DFT results

* otherwise clean Si(001)-2×1 with one Sn atom replacing the atom at the nearest equivalent top site not bonded to the site, reaction Cl* + H* → HCl(g) (recombinative desorption) at neighbouring atoms of two dimers in one row (Si-Cl and Si-H), 2.36 nm² cell: transition-state theory on r2SCAN+rVV10 (remark: this method missed its lab check on barriers; a state with two lone dangling bonds may have a lower, spin-polarized form; the products lie above the transition state; the saddle may be that of another motion) log10 of the rate constant of crossing the barrier in s⁻¹ (400 °C) -3.7, log10 of the rate constant of crossing the barrier in s⁻¹ (600 °C) 0.5, log10 of the rate constant of crossing the barrier in s⁻¹ (800 °C) 3.2, log10 of the rate constant of crossing the barrier in s⁻¹ (1000 °C) 5.0
* otherwise H-covered germanium(001)-2×1, strained by −1.5% in-plane, reaction Cl* + H* → HCl(g) (recombinative desorption; both atoms leave one Ge atom) with both atoms from the first of two neighbouring top atoms that aren't dimerised (GeH-Cl and GeH-H), 2.48 nm² cell: transition-state theory on rev-vdW-DF2//r2SCAN+rVV10 (remark: r2SCAN+rVV10 missed its lab check on barriers) log10 of the rate constant of crossing the barrier in s⁻¹ (300 °C) 0.0, log10 of the rate constant of crossing the barrier in s⁻¹ (400 °C) 2.1, log10 of the rate constant of crossing the barrier in s⁻¹ (500 °C) 3.6
* otherwise H-covered silicon(001)-2×1, strained by −1.5% in-plane, reaction Cl* + H* → HCl(g) (recombinative desorption) at the two atoms of one dimer (Si-Cl and Si-H), 2.29 nm² cell: transition-state theory on ωB97M-V//r2SCAN+rVV10 (remark: r2SCAN+rVV10 missed its lab check on barriers; the products lie above the transition state; the saddle may be that of another motion) log10 of the rate constant of crossing the barrier in s⁻¹ (400 °C) -6.5, log10 of the rate constant of crossing the barrier in s⁻¹ (600 °C) -1.6, log10 of the rate constant of crossing the barrier in s⁻¹ (800 °C) 1.5, log10 of the rate constant of crossing the barrier in s⁻¹ (1000 °C) 3.6
* β-Si3N4(0001) with 6.0 NH2 and 6.0 NH per nm², reaction N-H* + Si2Cl6 → N-SiCl3* + SiHCl3 (first ligand exchange; SiCl3 = trichlorosilyl), 1.50 nm² cell: transition-state theory on HSE06-D3(BJ)//r2SCAN+rVV10 (remark: r2SCAN+rVV10 missed its lab check on barriers; a higher saddle may lie on the way; other bonds change too) log10 of the rate constant of crossing the barrier in s⁻¹ (from the adsorbed state, 100 °C) -2.0, log10 of the rate constant of crossing the barrier in s⁻¹ (from the adsorbed state, 200 °C) 1.3, log10 of the rate constant of crossing the barrier in s⁻¹ (from the adsorbed state, 300 °C) 3.5, log10 of the rate constant of crossing the barrier in s⁻¹ (from the adsorbed state, 400 °C) 5.0